DFT results

| compound | symmetry | theory | density [g/cm³] | energy above competing phases [meV/atom] | states at Fermi level [per eV per atom] |
|---|---|---|---|---|---|
| Nd2Ir2O7 | P21 | r²SCAN | 9.30 | 81 | 0.16 |